DFT results

When orthorhombic Al2 Be1 Pd3 [#65] is calculated with GGA-PBEsol, the ΔEf is -0.78 eV per atom. When GdIr2Si2 [I4/mmm] is calculated with r2SCAN meta-GGA, the ΔEf is -1.15 eV per atom. When TiGeO4 [I-4m2] is calculated with r2SCAN meta-GGA, the ΔEf is -2.52 eV per atom. When hexagonal B4 C1 N3 Rb1 [#194] is calculated with r2SCAN meta-GGA, the ΔEf is -1.01 eV per atom. We ran r2SCAN+rVV10 on rhombohedral In11 Ni9 Rb2 [#166] and found that its ΔEf is -0.21 eV per atom. When monoclinic Ge1 Sb3 Te6 [#11] is calculated with r2SCAN+rVV10, the ΔEf is -0.05 eV per atom. When Na3Li8CuAl12O24 [P1] is calculated with HSE06 hybrid DFT, the ΔEf is -2.72 eV per atom. When KSc2O2N [P-3m1] is calculated with r2SCAN+rVV10, the ΔEf is -2.81 eV per atom.